Calculated properties

Within DFT-LDA, Hg6ZnS7 (I-4m2) (0.5 GPa) is found to have an atomic volume of 23.7 Å^3/atom.